We ran r2SCAN ΔSCF on a Zn atom (neighbours O at 1.93, 1.97, 2.03 and 2.05 Å; nearest metal Ga at 3.04 Å) in amorphous ternary oxide containing gallium and zinc in a mole ratio of 5 to 1 (undefected host, quenched structure no. 4) (remark: not checked against measurements; a learned potential made the glass) and found that its ΔEB(Zn 2p) with respect to the pristine-film Zn average is -0.36 eV.
When Sb substituting for Si at the coincidence interface of C54 TiSi2(001) with Ti-terminated TiN(111) (1.38 nm² per solute atom, 7:19 coincidence of surface unit cells, 4.2° in-plane rotation, strain in TiN of -3.1% and -3.6%, a-axis shortest and c-axis longest) is calculated with RPBE (remark: the same calculation in r2SCAN missed its lab check; an idealized interface, with no sites tried inside the TiN; the host has moments that may be an artifact; the interface was relaxed in a higher electronic state; the conductor would break within itself first), the change in Griffith work of interfacial separation per solute atom (Rice-Wang, negative if embrittling), solute on the TiN fracture surface is -2.02 eV.
We ran r2SCAN+rVV10 on the reaction Si-O + H2S → Si-SH + H-O of one molecule with one Si-O bond in OSG (SiCOH) with one methyl group per three Si atoms (modeled as Si30C10O55H30) (reactant geometry with the molecule by one typical bond, r(Si–O) = 1.6 Å, θ(Si–O–Si) = 145°, CN(attacked Si) = 4 O, CN(leaving O) = 2 Si) (remark: the glass is a bond-switching model) and found that its distance of the departing oxygen atom from the attacked silicon atom is 1.60 Å, its r(Si_attacked–S_molecule) is 6.57 Å, its distance of the transferred hydrogen atom from the molecule's sulfur atom is 1.34 Å and its distance d(O–H) between the leaving and transferred atoms is 4.83 Å.
We ran optB86b-vdW on r2SCAN geometries on Pt(N) in Nb4N3 (I4/mmm) (energetically preferred site among the inequivalent ones) (remark: not checked against measurements) and found that its heat of solution of platinum (references: bulk Pt, N2) is 6.62 eV.
We ran r2SCAN+rVV10 on the etch step COF2(g) → COF (on 1 P) + F (on 1 In) (COF2 breaking its C-F bond) on bare InP(110) (1.47 nm² cell) (remark: not checked against measurements) and found that its ΔE from the separated reactants to the product is -1.10 eV.
We ran HSE06 on r2SCAN geometries on an O atom (bonded to 1 In, 2 Ga and 1 Zn at 1.86 to 2.35 Å) in non-crystalline In–Ga–Zn oxide with [In]:[Ga]:[Zn] = 1:2:1 (undefected host, quenched structure no. 8) (remark: such values missed their lab check; a learned potential made the glass) and found that its electric quadrupole coupling constant C_Q of the O-17 nucleus is 2.03 MHz.
We ran LAK + defect scattering theory on the rearranged defect that replaces one Ti with B in TiSi2 (Cmcm) (remark: not checked against measurements; less reliable, as a host atom has left its site) and found that its orientationally averaged specific residual resistivity (dilute limit) is 73.7 μΩ cm per at.%.
When the reaction O-H* + O-SiH2(NEt2)* → (O)2SiH2* + HNEt2 (later ligand exchange; following O-H* + SiH2(NEt2)2 → O-SiH2(NEt2)* + HNEt2; the grafted Si is bonded to one O of the surface) on hydroxylated monoclinic HfO2(-111), with 2.3 terminal OH and 2.3 bridging OH per nm² (1.31 nm² cell) is calculated with r2SCAN+rVV10 (remark: not checked against measurements; other bonds change too), the energy of the separated products relative to the initial state is 1.29 eV, the surface reaction energy before desorption of the gaseous product is 0.51 eV and the ΔE for desorption of the volatile product is 0.78 eV.
When the reaction ScCp2Cl* → ScCpCl* + (Cp)* on Al/Sc-terminated Al3Sc(111) precovered with 2.5 (Cp) per nm² (2.03 nm² of surface per periodic cell) is calculated with RPBE//rev-vdW-DF2 (remark: the path may rise further; a lower path may have been missed; only an estimate, as no saddle converged; DFT didn't follow the whole path), the transition-state energy referenced to the vapor-phase reactant is 1.96 eV.
When Hf on Zr's site next to Ti on Zr's site in monoclinic ZrO2 (P21/c) (charge -2, spin 1, about C1 symmetry, nucleus: Zr with 7 O at 1.98 to 2.32 Å, 3.93 Å from the atom with the most spin) is calculated with r2SCAN on HSE06 geometries (remark: hardly checked against measurements for such a metal; the isotropic part is numerically unsure by about 3 MHz; the isotropic part lacks core polarization; in a test radical the isotropic part was over 25% off the all-electron value), the a_iso(⁹¹Zr) is 1.55 MHz.
When CO2* decomposition into CO* and O* on iridium (111) precovered with 7.8 CO nm⁻² (1.03 nm² of surface per periodic cell) is calculated with optB88-vdW//rev-vdW-DF2 (remark: not checked against measurements; the layer rearranges into a higher form than its reference, and a lower one may exist), the reaction energy at infinite separation of the adsorbed species is 0.05 eV.
When a 5-layer stack of WSe2 in AbA BcB AbA BcB CaC stacking (sites lettered from the bottom, anions in capitals) is calculated with optB86b-vdW (remark: not checked against measurements; sensitive to the choice of valence shells), the interlayer E_bind (per interface) is 24.83 meV Å⁻².
When gallium interstitial in amorphous W50Si20N30 (relaxation started from the biggest holes in the network, averaged over sites) is calculated with r2SCAN (remark: a learned potential made the glass), the atoms-in-molecules (AIM) charge on Ga in its relaxed site is 0.13 e, the V_Bader(Ga) at the energy minimum is 13.1 Å^3, the atomic magnetic moment of Ga at a local energy minimum is 0 μ_B and the shortest Ga–X distance (X = any atom), relaxed geometry is 2.35 Å.
When the band of the antisymmetric Ge-O stretch of OH bonded to Ge (one mode per cell) at the reacting site before the step Ge-O-H* + Hf(NMe2)4 → Ge-O-Hf(NMe2)3* + HNMe2 (earlier: GeCl4 binds at O-H and loses Cl as HCl, then H2O replaces the grafted group's Cl with OH, releasing HCl (three times)) on α-cristobalite SiO2(101) with 4.9 single silanols per nm² (1.6 nm² cell) is calculated with rev-vdW-DF2, the avg. bond length (stretching bonds) is 1.762 Å.
When gaseous PI2 (name: phosphorus diiodide) is calculated with binary-encounter-Bethe (BEB) theory on G0W0 levels//ωB97X-D3(BJ) (remark: not checked against measurements), the E(σ_max) for electron-impact ionization is 52 eV.
We ran r2SCAN on an O atom (bonded to 1 In and 3 Ga at 1.90 to 2.26 Å) in amorphous ternary oxide containing indium and gallium in a mole ratio of 1 to 2 (undefected host, quenched structure no. 6) (remark: such values missed their lab check; a learned potential made the glass; the sign means little, as η is near 1) and found that its electric quadrupole coupling constant C_Q of the O-17 nucleus is 1.59 MHz and its quadrupolar asymmetry is 0.90.
When a nearest-neighbor H(i)–Re(Mo) pair in 2H-MoS2 (2H polytype, at the measured lattice, charge 0, Cs symmetry, local vibrational mode: the highest of 3, mainly a stretch of S-H) is calculated with RPBE, the harmonic vibrational frequency is 2042 1/cm.
When the reaction O-Ta(NtBu)(NEt2)2* + H2O → O-Ta(NtBu)(NEt2)(OH)* + HNEt2 (co-reactant's ligand exchange; following O-H* + Ta(NtBu)(NEt2)3 → O-Ta(NtBu)(NEt2)2* + HNEt2; the grafted Ta is bonded to one O and two OH of the surface) on hydroxylated α-Al2O3(0001) with 15.3 bridging OH per nm² (calculated in a cell of 1.37 square nanometers) is calculated with rev-vdW-DF2//r2SCAN+rVV10 (remark: not checked against measurements; includes a rearrangement of the surface), the reactant Ead (negative for exothermic adsorption) is -0.72 eV.
We ran PBEsol on the band of the rock of CH3 bonded to Si (the highest in wavenumber of 3 such; 3 modes per cell) at the reacting site after the step SiMe3(NMe2) → SiMe3* + NMe2* on adsorbate-free InAs(110) (cell covering 1.6 square nanometres) (remark: not checked against measurements; the product may have lower forms; rough, from few k-points) and found that its IR band intensity per simulation cell (sum over both field directions parallel to the surface) is 390 km/mol.
When F on O's site next to a vacancy of O in hexagonal La2O3 (P-3m1) (in its lowest form at each charge) is calculated with r2SCAN (remark: the spin is unsure; the supercell may bias an open shell's anisotropy; not checked against measurements), the lowest principal value of the elastic dipole tensor for q = -2, EF = E_VBM (positive = expansive) is 2.0 eV, the second-largest principal value of the elastic dipole tensor Pij at q = -2 with the Fermi level at the valence band edge (positive sign for expansion) is 10.8 eV and the P1 in the -2 charge state for EF = Ev (elastic dipole principal values ordered P1 ≥ P2 ≥ P3, positive for dilatation of the crystal) is 12.6 eV.
We ran LDA on Ruddlesden-Popper Sr5Ti4O13 with 1 Ti replaced by Sn per 2 formula units (σ = 0, SG C2, aristotype RP axes, a ≤ b) (remark: not checked against measurements; its symmetry isn't settled) and found that its lattice parameter along the a axis is 3.860 Å, its b lattice parameter is 3.860 Å, its unit cell parameter c is 35.750 Å, its cell volume divided by the number of formula units is 266.32 Å^3 and its mean metal–anion–metal bridging angle between octahedra is 173.0 °.
When an O atom (bonded to 1 In and 2 Ga; 2.91 Å from the defect) (the lower in coupling of 2 such) at an O vacancy (charge +2; the missing O was bonded to 1 In and 2 Ga; nearest metals In at 1.9 Å, Ga at 2.0 Å, Ga at 2.6 Å, Ga at 2.7 Å and In at 3.3 Å) in amorphous ternary oxide containing indium and gallium in a mole ratio of 1 to 5 is calculated with HSE06 on r2SCAN geometries (remark: such values missed their lab check; a learned potential made the glass; includes a lasting rearrangement of the glass; the sign means little, as η is near 1), the electric quadrupole coupling constant C_Q of the O-17 nucleus is 4.03 MHz.
We ran r2SCAN+rVV10 on the initially clean SrO-terminated tetragonal SrTiO3(001) slab with 2.5 HCl per square nanometre adsorbed (simulation cell with a 1.21 nm² cross-section parallel to the surface) (remark: from a provisional projection) and found that its initial-state average ICOHP of the back bonds to O left unbroken, for surface Sr that gains 1 added Cl neighbours is -0.63 eV and its avg. ICOHP (Sr–O back bonds, intact), after modification, surface Sr bound to 1 added Cl is -0.55 eV.
When an In atom (bonded to 5 O; 2.99 Å from the defect) at interstitial H (charge +1; as a hydroxyl; nearest metals Zn at 2.3 Å, In at 2.6 Å, In at 2.7 Å, In at 2.8 Å and In at 3.0 Å) in amorphous ternary oxide containing indium and zinc in a mole ratio of 2 to 1 is calculated with r2SCAN (remark: such values missed their lab check, which had only other elements; a learned potential made the glass), the QCC C_Q for In-115 is -156 MHz and the quadrupolar asymmetry is 0.79.
We ran r2SCAN on an In atom (bonded to 6 O; 3.31 Å from the defect) at interstitial H (charge -1; as a hydroxyl; nearest metals Zn at 2.3 Å, Zn at 2.5 Å, In at 2.8 Å, Zn at 3.3 Å and In at 3.3 Å) in amorphous In-Zn oxide (In:Zn = 1:1) (remark: not checked against measurements; a learned potential made the glass; it may ionize in a larger cell; metals trap two of the electrons, and in HSE06 such forms are almost never as stable as charge +1; without the cell's charged background, about 0.2 eV higher per unit of positive charge; with the core hole its sign may differ) and found that its initial-state indium 1s core-electron binding energy minus its mean value in the film without defects is -0.43 eV and its initial-state In 1s core-level binding energy shift relative to the same atom in the defect-free structure is -0.09 eV.
We ran rev-vdW-DF2 on the reaction CNH* → NH* + C* on Si/Ti-terminated Ti5Si3(0001) (remark: this method missed its lab check; the program warned about an electronic state; an adsorbed atom has sunk below the surface; no saddle was found on the path) and found that its peak energy of the proposed reaction pathway with respect to the adsorbed reactant is 0.01 eV.
When grain boundary diffusion of Ti in bcc W along the Σ5(210)[001] symmetric tilt boundary is calculated with RPBE (remark: the same calculation in r2SCAN missed its lab check), the segregation energy relative to the most stable site in bulk W (negative = favourable) is -0.06 eV.
We ran PBEsol on the band of the bend of OH bonded to three Y (the lower in wavenumber of 2 such; one mode per cell) at the reacting site after the step O-H* + MoO2Cl2 → O-MoO2Cl* + HCl on hydroxylated (111) surface of bixbyite Y2O3 with a bridging OH density of 3.1 nm⁻² (cell covering 1.9 square nanometres) (remark: not checked against measurements; the product may have lower forms; rough, from few k-points) and found that its IR band intensity per simulation cell (sum over both field directions parallel to the surface) is 400 km/mol.
We ran PBE0-D3(BJ)//ωB97X-D3(BJ) on gaseous GaMe2(PH3) (name: dimethyl(phosphine)gallium) (remark: not checked against measurements) and found that its electron affinity (adiabatic, anion in loosely held pieces) is 0.71 eV and its anion VDE (anion is a weakly bound complex of fragments) is 1.34 eV.
When the gas-phase addition MoO2(acac)2 + HCHO → Mo(HCOO)(acac)2(OH) (acac: acetylacetonate) is calculated with r2SCAN-D4//ωB97X-D3(BJ) (remark: not checked against measurements), the enthalpy of reaction at 298 K is -81.2 kJ mol⁻¹.
We ran optB86b-vdW on r2SCAN geometries on Bi(Ta) in TaN (P-6m2) (remark: not checked against measurements) and found that its dissolution energy of Bi with elemental bulk Bi and Ta as reference states is 6.97 eV.
We ran r2SCAN+rVV10 on the TiN/Al0.67Sc0.33N/TiN stack in short circuit ((0001)-oriented wurtzite film, Ti-terminated (111) electrodes) (thickness 8 cation planes, minority-cation zigzag chains, B1 TiN at the film's in-plane lattice, abrupt single-domain model, top electrode's interfacial metal atoms all swapped for Ta, P pointing up, toward the top interface) (remark: not checked against measurements; the electrode is strained by up to 5.6%) and found that its out-of-plane E-field in the film (negative if depolarizing) is 5.0 MV/cm.